Simulation summary

| Crystal | Symmetry | Case | Functional | Result |
|---|---|---|---|---|
| ScNi5 | F-43m | - | r²SCAN | highest magnetic moment on any atom 0.86 μ_B; saturation magnetization 0.36 T; absolute spin polarisation at the Fermi level 79 %; energy of the lowest non-ferromagnetic order relative to the ferromagnetic state 16 meV per magnetic atom |
| ilmenite-type MgGeO3 | R-3 | temperature: 300, grain: 20, mass of: Mg, mass: 6.9 | Boltzmann equation in r2SCAN+rVV10, with Mg's mass set to 6.9 | share of κ_lat due to interband phonon tunnelling at room temperature (r2SCAN, Boltzmann equation, mass substitution on one element) 1.95 %; four-phonon scattering fraction for heat-carrying modes at room temperature from the Boltzmann transport equation with r2SCAN and an altered atomic mass for one element 2.2 %; mean free path Λ50 at which the normalized cumulative κ_lat reaches 0.5 (r²SCAN BTE, one element's mass modified, T = 300 K) 106.3 nm; BTE-calculated LTC along the a axis at room temperature using r2SCAN with one element assigned a different mass 24.01 W/(m K); κl,b (300 K, BTE, r2SCAN, mass substitution on one element) 24.01 W/(m K); lattice thermal conductivity along the c axis at room temperature (BTE, r2SCAN, one element's mass modified) 18.81 W/(m K) |